B2 C1 S1 [R3m] by r2SCAN+rVV10 -> net magnetic moment μ 0.00 μ_B/atom
Ca1 O5 Te2 [P2$_1$/c] by HSE -> net magnetic moment μ 0.00 μ_B/atom
La2CuInSe5 [Pnma] by HSE -> net magnetic moment μ 0.00 μ_B/atom
KInSe2 [I4/mcm] by r2SCAN+rVV10 -> net magnetic moment μ 0.00 μ_B/atom
Pd3 Sc5 [P4/mmm] by r²SCAN -> net magnetic moment μ 0.34 μ_B/atom
La2Pd6Zn [P-3m1] by r²SCAN -> net magnetic moment μ 0.00 μ_B/atom
Ho1 Rh2 Si2 [I4/mmm] by r²SCAN (remark: 4f moments left out) -> net magnetic moment μ 0.00 μ_B/atom
Co3 Fe5 [Im$\bar{3}$m] by OFR2 -> net magnetic moment μ 2.32 μ_B/atom